DFT results

r2SCAN meta-GGA gives the neutral Cu$_\text{i}$ defect in Ag$_{6}$TaNbS$_{8}$ in #115 (32 atoms per supercell) a maximum change in position of a host atom of 3.044 Å.

r2SCAN meta-GGA predicts that a neutral S interstitial in Cd4SSe3 in Pm (32-atom cell) has a maximum change in position of a host atom of 1.203 Å.

r2SCAN meta-GGA gives the neutral La$_\text{i}$ defect in La$_{3}$FeGa$_{3}$Ge$_{2}$ in #157 (27 atoms per supercell) a maximum change in position of a host atom of 2.590 Å.

r2SCAN meta-GGA predicts that the neutral N$_\text{i}$ defect in YTi$_{2}$Al$_{4}$ in #139 (28 atoms per supercell) has a maximum change in position of a host atom of 0.398 Å.

GGA-PBEsol gives a neutral Rh interstitial in hcp Rh in P63/mmc (36-atom cell) a maximum change in position of a host atom of 1.077 Å.

r2SCAN meta-GGA gives a neutral O vacancy in NaNbO3 in R3c (40-atom cell) (remark: doubtful: the cells may differ in a second way, such as a distortion that only some of them made, so their differences needn't come from the stated change) a maximum change in position of a host atom of 0.700 Å.

r2SCAN meta-GGA predicts that a neutral C interstitial in Hf2Pd3Ag in P4mm (24-atom cell) has a maximum change in position of a host atom of 0.225 Å.

HSE06 hybrid DFT predicts that the neutral O$_\text{i}$ defect in Hf$_{3}$TiO$_{8}$ in #215 (24 atoms per supercell) has a maximum change in position of a host atom of 0.786 Å.